Simulation summary

Compound & Space group & System & Theory & Remark & Result \\
\hline
water-induced splitting of the Si–N linkage of Si(NH₂)₃-NH₂ (a molecular model of silicon nitride) in aqueous media & - & 3 further explicit waters, in pure water, an alternative to the lowest path found, associative path & r2SCAN-D4/SMD//B3LYP-D4 & this method missed its lab check; ωB97M-V's Si-N barriers are far below those from measured etch rates & Gibbs energy barrier at 25 °C (largest rise from the reactants or any minimum reached first) 64.3 kJ/mol \\
interstitial O₂ in amorphous InGaZnO_x (In:Ga:Zn = 3:1:2) & - & at a site beside a void where it rests at charge 0 as a triplet O2 molecule, with O bonded to no metal, and O bonded to no metal & HSE06 & a learned potential made the glass; not checked against measurements, and a related check on crystals missed; one site in one model & transition level below conduction band (0/-2) 0.03 eV; transition level below conduction band (0/-1) 0.28 eV; transition level below conduction band (-1/-2) -0.21 eV \\
amorphous In-Ga-Zn-O (In:Ga:Zn = 1:2:1) & - & O atom (bonded to 1 In, 1 Ga and 2 Zn at 1.95 to 2.10 Å), defect-free, quenched sample 2 & r2SCAN & such values missed their lab check; a learned potential made the glass & quadrupole coupling C_Q of ¹⁷O 3.97 MHz; field-gradient asymmetry η 0.28 \\
Ta₂N (ditantalum nitride) & P-31m & Sn replacing N (Sn_N), the lowest of the inequivalent sites, rich limits set by the pure elements or spontaneous vacancies, ignoring other compounds & r2SCAN & not checked against measurements & solution energy (Ta-rich, Sn from bulk Sn) 7.11 eV; solution energy (N-rich, Sn from bulk Sn) 10.20 eV \\
clean (100) facet of TiN & - & ordered monolayer of the alkyne C14H26 (R-C≡CH → RCC* + ½ H2, R = dodecyl), 3.74 molecules per nm², 1 per cell & rev-vdW-DF2 & - & number of gauche bonds in the tails 0 per cell; mean number of bonds to the surface 1 per molecule; bond length from the molecule's C to the surface's Ti 2.07 Å \\
MeSO3H adsorbed on Ru(0001), with a quarter layer of O in hcp hollows (2×2) & - & coverage 0.99 per nm², reacted: split into CH3SO3 (on Ru) and H (on O), 1 O-H bond opened & rev-vdW-DF2 & not checked against measurements; other products may be lower & reactive adsorption energy from the gas (negative if exothermic) -1.79 eV \\
alpha-quartz silica & - & H interstitial neighboring a Si vacancy defect (Hᵢ–Vac_Si), charge +1, spin 1, about C1 symmetry, nucleus: O with 1 O at 1.21 Å, part of the defect and with the most spin & r2SCAN on HSE06 geometries & in a test radical the isotropic part was over 25% off the all-electron value & isotropic ¹⁷O hyperfine coupling a -55.0 MHz; axial ¹⁷O hyperfine coupling b (A∥ = a + 2b) 47.7 MHz \\
ZnO (zinc oxide) & - & Zn vacancy defect neighboring Cu replacing Zn (Vac_Zn–Cu_Zn), charge -1, spin 1, about Cs symmetry, nucleus: Cu with 4 O at 1.82 to 1.93 Å, part of the defect and with the most spin & r2SCAN on HSE06 geometries & not checked against measurements; rough, as it's sensitive to the k-mesh & quadrupole coupling eQVzz/h of ⁶³Cu 25.7 MHz \\
gaseous (di-sec-butylamino)silane (SiH3(NsBu2)) & - & C atom (bonded to 3 H and C; C-C 1.53 Å; one of 2 alike), isolated molecule & r2SCAN ΔSCF on r2SCAN+rVV10 geometries & - & core-level C 1s binding energy (from the vacuum level, calibrated to one measured line) 290.11 eV; core-level C 1s binding-energy shift (relative to C bonded to 4 H in gaseous CH4) -0.73 eV; initial-state part of the C 1s shift (relative to C bonded to 4 H in gaseous CH4) 0.14 eV; final-state (screening) part of the C 1s shift (relative to C bonded to 4 H in gaseous CH4) -0.87 eV \\
amorphous In-Ga-Zn-O (In:Ga:Zn = 4:2:3) & - & O atom (bonded to 1 In and 2 Ga; 2.81 Å from the defect) at interstitial H (charge -1; as a hydroxyl; nearest metals In at 2.4 Å, In at 2.5 Å, Ga at 2.9 Å, Ga at 2.9 Å and In at 3.1 Å) & HSE06 on r2SCAN geometries & such values missed their lab check; a learned potential made the glass; it may ionize in a larger cell; metals trap two of the electrons, and in HSE06 such forms are almost never as stable as charge +1; includes a lasting rearrangement of the glass & quadrupole coupling C_Q of ¹⁷O 6.10 MHz \\
4H-SiC & P63mc & Fe on Si's site, on the 2b site with 4 C neighbours at a mean 1.89 Å & r2SCAN with HSE06 band edges & this method missed its lab check on levels & zero phonon line (electron capture at charge +1) 2.23 eV; relaxation energy (electron capture at charge +1) 0.23 eV; mean phonon energy (electron capture at charge +1) 84 meV; lower bound on the Huang Rhys factor (electron capture at charge +1) 2.8; classical barrier to nonradiative capture (electron capture at charge +1) 4.30 eV; emission width at 300 K (electron capture at charge +1) 0.34 eV \\
free-standing ZrO₂ slab (parent phase: monoclinic P21/c, orientation: (100), cation layers: 6) & - & with 1 × (O replaced by 2 Cl) on each face per 28 Å² cell & LDA on r2SCAN+rVV10 geometries & not checked against measurements & surface energy (mean of both faces, relative to the crystal and free HCl and H2O at 0 K) 0.86 J/m2; energy relative to the bulk monoclinic (P21/c) phase and free HCl and H2O at 0 K 247.3 meV per cation; energy change from the bare film (per O replaced by 2 Cl, taking up HCl and giving off H2O, negative if favorable) -1.659 eV; magnitude of the difference between its faces' vacuum levels 0.00 eV \\